Simulation summary

We ran HSE06 on a Rh_Ga center in zinc-blende gallium antimonide (space group F-43m) (remark: an unsure finite-size correction; a lower state may be missing) and found that its no-phonon line energy for hole trapping by the defect in charge state -1 is 0.50 eV, its Franck–Condon shift for hole capture at charge -1 is 0.14 eV, its average vibrational quantum for hole capture by a center of charge -1 is 18 meV, its lower bound on the HR factor for hole capture at charge -1 is 8.2, its classical barrier for nonradiative hole capture in charge state -1 is 0.22 eV and its peak emission energy E_em for hole capture at charge -1 (if radiative) is 0.36 eV.
We ran HSE06-D3(BJ)//r2SCAN+rVV10 on the reaction Si2Cl6 → SiCl3* + SiCl3* (dissociative adsorption; SiCl3 = trichlorosilyl) on bare monoclinic HfO2(-111) (1.31 nm² cell) (remark: not checked against measurements) and found that its relative energy of the product (non-interacting reactants taken as zero) is -0.41 eV and its reaction energy referenced to the separated reactants, for the most favourable site found is -3.39 eV.
We ran LAK on r2SCAN geometries on an O atom (bonded to 3 Ga; 3.36 Å from the defect) at interstitial H (charge -1; as a hydroxyl; nearest metals Ga at 2.4 Å, Ga at 2.6 Å, Zn at 2.7 Å, Ga at 3.0 Å and Ga at 3.2 Å) in amorphous Ga-Zn mixed oxide with a molar Ga-to-Zn ratio of 5:1 (remark: such values missed their lab check; a learned potential made the glass; metals trap two of the electrons; includes a lasting rearrangement of the glass) and found that its nuclear quadrupole coupling constant C_Q of ¹⁷O is 4.79 MHz.
We ran transition-state theory on r2SCAN+rVV10 on a single Ge adatom on a MoSe2 monolayer (remark: this method missed its lab check on barriers; functionals disagree on its spin) and found that its hopping rate per path in the easiest direction at 25 °C is 1.1e+08 s⁻¹, its hopping rate per path in the easiest direction at 100 °C is 6.1e+08 s⁻¹, its hopping rate per path in the easiest direction at 250 °C is 4.1e+09 s⁻¹ and its hopping rate per path in the easiest direction at 400 °C is 1.2e+10 s⁻¹.